Simulation summary

compound	space group	method	energy of formation [eV per atom]
ZnSr3HF7	Amm2, no. 38	DFT-PBEsol	-3.06